DFT results

AM05 predicts that W3Pd2 (space group I4/mmm) has a DOS within ~0.2 eV of EF of 0.754 states/eV per atom.